First-principles data

Task: estimate the rev-vdW-DF2 result for the P/Ru(10-10) penetration TS (1.4 P nm⁻², linking the most stable surface site with the most stable site at a depth of 2.15–4.3 Å) (remark: the saddle leads to a state with a displaced host atom).
Answer: h_P above the clean-surface top atomic plane -3.31 Å, nearest-neighbor P–Ru distance 2.10 Å and QTAIM charge of P 0.21 e